DFT results

DFT-HSE06 gives an O vacancy with added 2 H near the interface of SiO2 on relaxed Si0.5Ge0.5(001) (0.0 Å into the amorphous SiO2 from interface 1) (remark: one site in one model; the passivant doesn't stay bonded at the defect) a net spin polarization N↑ − N↓ in charge state +2 of 0.00 μB.
DFT-HSE06 gives an O vacancy with added NH near the interface of orthorhombic Hf0.5Zr0.5O2(100) on amorphous Al2O3 (0.7 Å into the amorphous Al2O3 from interface 1) (remark: one site in one model) a net spin polarization N↑ − N↓ in charge state +2 of 0.00 μB.
DFT-HSE06 predicts that near-interface O interstitial in the m-HfO₂(001)/a-SiO₂ stack (d = 5.2 Å into a-SiO₂ (interface 2), coordination 1 O + 2 Si for charge +1 and 2 Si for charge -2) (remark: one site in one model) has a net spin polarization N↑ − N↓ in charge state +1 of 1 μB, a minimum bond length at the O atom (O–O bond), charge state +1 of 1.326 Å, an IAO atomic charge of O for the defect in charge state +1 of -0.33 e and a maximum Hirshfeld spin moment on a single atom (O), charge state +1 of 0.75 μB.
DFT-HSE06 gives an N dangling bond (backed by two Si) with added F near the interface of Si3N4 on the polar faces of Al0.25Ga0.75N (3.3 Å into the amorphous Si3N4 from interface 1, the metal face, (0001), of Al0.25Ga0.75N against Si3N4) (remark: one site in one model) a net spin polarization N↑ − N↓ in charge state 0 of 0.00 μB, a nearest-neighbor distance of the F atom, to N, charge state 0 of 1.437 Å and an IAO atomic charge of F for the defect in charge state 0 of -0.25 e.
DFT-HSE06 gives a near-interface V_Si at SiO₂/4H-SiC(1-100) (depth 1.1 Å on the 4H-SiC side of interface 2, 3C+1O coordination) (remark: one site in one model; its rebonding leaves an atom further out short of a bond; a broken-symmetry spin state) a net spin polarization N↑ − N↓ in charge state -2 of 0.00 μB, a closest O···C approach across the vacancy at charge state -2 of 2.85 Å and a maximum Hirshfeld spin moment on a single atom (C), charge state -2 of -0.52 μB.
DFT-HSE06 gives the (V_O + H) complex near the SiO₂/Si₀.₂₅Ge₀.₇₅(001) interface, Si₀.₂₅Ge₀.₇₅ relaxed (within non-crystalline SiO₂, 0.0 Å from interface no. 1) (remark: one site in one model) a net spin polarization N↑ − N↓ in charge state +1 of 0.00 μB, a nearest-neighbor distance of the H atom, to Si, charge state +1 of 1.633 Å and an IAO atomic charge of H for the defect in charge state +1 of -0.21 e.
rev-vdW-DF2 on r²SCAN+rVV10 geometries gives a lone F atom on free-standing monolayer h-BN with one B vacancy whose 3 bordering atoms are exchanged for O (at the maximum of the minimum-energy path through the sheet) (remark: bonds of the sheet break open) a total magnetic moment of 1 μB.
DFT-HSE06 predicts that F interstitial near the amorphous Al₂O₃/amorphous InGaZn₄O₇ interface (d = 0.1 Å from interface 1 into a-Al₂O₃, first shell: 1 Al / 1 Zn (charge +1), 2 Al (charge -1)) (remark: one site in one model; the defect moves or rebonds away from this site) has a net spin polarization N↑ − N↓ in charge state 0 of 1 μB, a nearest-neighbor distance of the F atom, to Al, charge state 0 of 1.894 Å, an IAO atomic charge of F for the defect in charge state 0 of -0.56 e and a maximum Hirshfeld spin moment on a single atom (O), charge state 0 of 0.69 μB.